{"compound": "Hf2RuSi2", "space_group": "P4/mbm", "system": "(100) facet, 9.4 Å film", "method": "hybrid DFT (HSE06)", "calculated energy band gap [eV]": 0.00}
{"compound": "Ge2MnVZr2", "space_group": "P-4m2", "system": "(001) facet, 14.1 Å film", "method": "DFT (PBEsol)", "DOS near E_F (about ±0.2 eV) [states/eV per atom]": 0.955, "spin polarization ratio near the Fermi energy [%]": -0.28, "largest atomic spin magnetic moment [μB]": 1.974}
{"compound": "Cs2Sb2Al2O7", "space_group": "P-3m1", "system": "(10-10) surface, 9.9 Å film", "method": "DFT (PBEsol)", "calculated minimum direct band gap [eV]": 0.970}
{"compound": "AlNi8Zr3", "space_group": "Cm", "system": "V_Zr[0] (next to 3 Al, 12 Ni and 1 Zr), 36-atom cell, from the pure elements", "method": "SevenNet-l3i5 (machine-learned potential)", "energy of formation [eV]": 1.80}
{"compound": "Al8Fe5", "space_group": "I-43m", "method": "DFT (PBEsol)", "DOS near E_F (about ±0.4 eV) [states/eV per atom]": 0.542, "spin polarization ratio near the Fermi energy [%]": -49.40, "largest atomic spin magnetic moment [μB]": 1.794}
{"compound": "Ge4NbNi2Zr", "space_group": "P4mm", "system": "V_Ni[0], 32-atom cell", "method": "r²SCAN+rVV10", "DOS near E_F (about ±0.4 eV) [states/eV per atom]": 0.477, "spin polarization ratio near the Fermi energy [%]": -8.11, "M_tot per cell [μB]": 2.956, "largest atomic spin magnetic moment [μB]": 0.525}
{"compound": "GeNi3Pd2RuSi2", "space_group": "Amm2", "method": "DFT (PBEsol)", "mean atomic volume [Å^3/atom]": 12.5}
{"compound": "LaPt2Ge", "space_group": "Cmcm", "method": "DFT (PBEsol)", "ΔH_f [eV/atom]": -0.99}
{"compound": "La2PtSe", "space_group": "P6_3/mmc", "method": "DFT (PBEsol)", "single-crystal elastic constant C33 [GPa]": 140.7, "single-crystal elastic constant C44 [GPa]": 25.67, "Poisson's ratio (Voigt–Reuss–Hill average)": 0.325, "longitudinal acoustic velocity (polycrystalline average) [km s⁻¹]": 3.619, "speed of sound (shear waves, polycrystal) [km s⁻¹]": 1.841, "Debye temperature from elastic wave velocities [K]": 203.2}
{"compound": "Hf2NiSi2", "space_group": "C2/m", "system": "neutral Ni vacancy, 30-atom cell", "method": "HSEsol", "remark": "doubtful: the average over energy may be far from the value at the Fermi level itself, and can even change the other way", "DOS near E_F (about ±0.4 eV) [states/eV per atom]": 0.362}
{"compound": "pentavanadium trisilicide (V5Si3)", "space_group": "I4/mcm", "method": "DFT (r2SCAN)", "ΔH_f [eV/atom]": -0.62, "observed": "formation enthalpy = -0.5988 eV/atom (tetragonal)"}
{"compound": "Nb3O10Ta", "space_group": "P1", "system": "V_O[0] (site 9 of 10), 28-atom cell, from the pure elements", "method": "r²SCAN+D3(BJ)", "remark": "doubtful: it includes the strain energy of another functional's geometry", "energy of formation [eV]": 5.88}